CsAcSSe (R3m, rhombohedral) / LAK (remark: doubtful: it includes the strain energy of another functional's geometry) / enthalpy of formation: -2.12 eV/atom
Ti$_{2}$Ge (I4/mcm, tetragonal), In substitutional on Ge, 1 out of 8 / PET-OMat-S (machine-learned potential) / substitution energy: 2.26 eV
pseudowollastonite-type strontium metasilicate, Nb substitutional on Si (site 2 of 2), 1 out of 6 / DFT-HSE06 (remark: doubtful: two programs disagree under PBEsol) / highest spin moment of any atom: 0.457 μ_B
Cs$_{2}$KI$_{3}$, (11-20)-cut slab, t$_{film}$ ≈ 10 Å, surface ∥ parent {110}_cubic, outermost Cs → Rb / HSEsol / calculated minimum vertical band gap: 4.392 eV